With PBEsol, we obtain for an isolated Pt adatom on Rh(111) under 3% biaxial compressive strain a distance to the nearest Rh atom (at the easiest hop's saddle) of 2.47 Å, a height above the clean surface's outermost atom (at the easiest hop's saddle) of 2.03 Å, a Bader charge (at the easiest hop's saddle) of -0.20 e and a magnitude of its Hirshfeld spin moment (at the easiest hop's saddle) of 0.00 μB.